DFT results

N vacancy near the interface of a SiO2 layer on the polar faces of GaN, d = 3.9 Å into GaN, interface 1: Ga-polar GaN(0001)/SiO2 / HSE (remark: one site in one model; this method missed its lab check) / trap energy ET − EV for the +3/+1 transition, with respect to the GaN valence band: 0.52 eV / trap energy ET − EV for the +1/0 transition, with respect to the GaN valence band: 2.89 eV / trap energy ET − EV for the 0/-1 transition, with respect to the GaN valence band: 2.94 eV
an N vacancy near the interface of Si3N4 on the polar faces of GaN, 2.2 Å into the amorphous Si3N4 from interface 2, the N face, (000-1), of GaN against Si3N4, at a site bonded to 3 Si / r²SCAN (remark: one site in one model; a metastable level in HSE06; the glass itself may hold the carrier; its rebonding leaves an atom further out short of a bond; not converged with the cell's size; the same calculation in HSE06 missed its lab check) / trap energy ET − EV for the +2/+1 transition, with respect to the GaN valence band: 0.65 eV